DFT results

Within DD-PBE0, rhombohedral CuYF6 (space group R-3, no. 148) is found to have a calculated electronic gap between occupied and empty levels of 5.837 eV and a maximum spin magnetic moment on a single atom of 1.388 μB.